Simulation summary

formula  space group  system  method  remark  result
MnCoTe  F-43m  +1.5% uniaxial strain along [111]  hybrid DFT (HSE06)  -  magnetic moment per atom 1.33 μ_B/atom
Cu2In3  P-3m1  -  PET-OMat-S (machine-learned potential)  -  Hill shear modulus 5.90 GPa; Young's modulus (Voigt–Reuss–Hill average) 17.12 GPa; C11 65.81 GPa; C12 61.08 GPa; C13 46.53 GPa; C33 97.26 GPa
Cd4HgZnTe6  P3m1  -  DFT (PBEsol)  doubtful: the gap is so narrow that the bands may be inverted  reciprocal of the direction-averaged inverse hole effective mass 0.089 m_e
Ta8Ge3C  P422  -  DFT (r2SCAN)  -  min. optical phonon freq. at Γ (imag. as negative) 65.64 cm-1